First-principles data

acetone adsorbed on Co(0001), with a full layer of H in fcc hollows, 1.19 intact molecules per nm²
functional: r2SCAN+rVV10
remark: at best metastable, as a reacted form is lower in r2SCAN+rVV10
shortest nonbonded distance from O of the adsorbed species to Co of the substrate surface: 3.35 angstrom